Calculated properties

According to DD-PBE0 on HSE06 geometries, a substitutional gallium impurity paired with a substitutional gold impurity in diamond cubic silicon (charge -1, spin 1/2, about Cs symmetry, nucleus: Si with 3 Si at 2.32 to 2.36 Å and 1 Au at 2.36 Å, 4.1 Å from the atom with the most spin) (remark: rough, as it's sensitive to the k-mesh; the isotropic part lacks core polarization) has a ²⁹Si Fermi contact term of 20.4 MHz and an anisotropic HF interaction constant b for ²⁹Si (defined by A∥ = a + 2b) of 1.19 MHz.
According to PBEsol on HSE06 geometries, antisite silicon on the nitrogen sublattice paired with boron at the silicon position in β-silicon nitride (charge +1, spin 1/2, on the N site with 3 Si at a mean 1.73 Å, about C1 symmetry, nucleus: Si with 4 N at 1.72 to 1.75 Å, 4.04 Å from the atom with the most spin) (remark: the isotropic part lacks core polarization) has a ²⁹Si Fermi contact term of -22.4 MHz and an anisotropic HF interaction constant b for ²⁹Si (defined by A∥ = a + 2b) of -1.93 MHz.
According to DD-PBE0 on HSE06 geometries, zinc at the silicon position in 3C-silicon carbide (3C polytype, charge -1, spin 1/2, about C3v symmetry, nucleus: Si with 4 C at 1.84 to 1.90 Å, 4.93 Å from the atom with the most spin, mean of 3 alike) (remark: the isotropic part lacks core polarization) has a ²⁹Si Fermi contact term of -3.06 MHz and an anisotropic HF interaction constant b for ²⁹Si (defined by A∥ = a + 2b) of -1.48 MHz.
At the r2SCAN on HSE06 geometries level, magnesium at the silicon position paired with hafnium at the silicon position in α-quartz silicon dioxide (P3221) (charge -1, spin 1/2, about C1 symmetry, nucleus: Si with 4 O at 1.61 to 1.65 Å, 4.15 Å from the atom with the most spin) (remark: HSE06, which gave the structure, may spread the hole too far; the isotropic part lacks core polarization) shows a ²⁹Si Fermi contact term of 1.05 MHz and an anisotropic HF interaction constant b for ²⁹Si (defined by A∥ = a + 2b) of -0.19 MHz.
At the DD-PBE0 on HSE06 geometries level, Ag on Si's site in zinc-blende SiGe (F-43m) (an ordered alloy, charge -2, spin 1/2, about C1 symmetry, nucleus: Si with 4 Ge at 2.40 Å, 6.04 Å from the atom with the most spin) (remark: the isotropic part lacks core polarization) shows a ²⁹Si Fermi contact term of -13.7 MHz and an anisotropic HF interaction constant b for ²⁹Si (defined by A∥ = a + 2b) of -2.26 MHz.